{"formula": "tetragonal PtS", "case": "+1.5% shear, axes [110] and [001]", "xc": "PET-MAD-S 1.6 (machine-learned potential)", "remark": "without LO-TO splitting", "ω_max(Γ) [cm-1]": 477}
{"formula": "As2PbS4", "sg": "R-3m", "xc": "rev-vdW-DF2", "remark": "without LO-TO splitting", "ω_max(Γ) [cm-1]": 293}